crystal, system, functional, remark, result
HfO2/SiO2/Si0.5Ge0.5(001) (channel strained to Si), "O atom (bonded to 2 Si at 1.61 to 1.70 Å with an angle of 161°; 1.7 Å from the defect's centre; at the Si0.5Ge0.5/SiO2 interface at the channel's lower face) at a Si dangling bond (backed by one Ge, one O and one Si) (charge -1; at the Si0.5Ge0.5/SiO2 interface at the channel's lower face) in a stack", HSE06 ΔSCF, atoms' shifts narrowly missed their lab check; one small model of the interface; the alloy is an ordered stand-in, XPS binding-energy shift of O 1s from the same atom's defect-free value -1.03 eV
amorphous gallium-zinc oxide (1:2 Ga:Zn), "O atom (neighbours Ga at 1.80 Å (which has 4 O), Ga at 1.84 Å (5 O), Zn at 2.01 Å (4 O)), defect-free, melt-quenched sample 4", HSE06 ΔSCF on r2SCAN geometries, not checked against measurements; a learned potential made the glass, ΔBE(O 1s) relative to the O mean in the defect-free film -0.50 eV
amorphous indium-gallium oxide (2:1 In:Ga), "O atom (neighbours Ga at 1.80 Å (which has 4 O), In at 2.15 Å (6 O), In at 2.16 Å (6 O); 3.25 Å from the defect) at an O vacancy holding two H (charge 0; as two H on metals; the missing O was bonded to 2 In and 2 Ga; nearest metals Ga at 2.0 Å, Ga at 2.0 Å, In at 2.6 Å, In at 2.6 Å and Ga at 3.5 Å)", HSE06 ΔSCF on r2SCAN geometries, not checked against measurements; a learned potential made the glass, ΔBE(O 1s) relative to the O mean in the defect-free film 0.07 eV
SiO2 on Si0.75Ge0.25(110) biaxially strained to the Si lattice constant, O atom (bonded to 2 Si at 1.61 to 1.62 Å with an angle of 131°; 2.6 Å from the defect's centre; 5.3 Å into the amorphous SiO2 from the interface) at an O dangling bond (backed by one Si) with F in place of the O (charge 0; 5.8 Å into the amorphous SiO2 from the interface) in a stack, PBEsol ΔSCF on HSE06 geometries, atoms' shifts narrowly missed their lab check; one small model of the interface, "core-level shift (CLS) of O 1s from its mean binding energy inside the pristine (defect-free) amorphous SiO2 0.11 eV; initial-state (IS) core-level shift ΔEIS of O 1s, with the mean binding energy inside the defect-free amorphous SiO2 taken as zero 0.01 eV; final-state contribution to the O 1s core-level shift relative to the mean line inside defect-free amorphous SiO2 0.10 eV"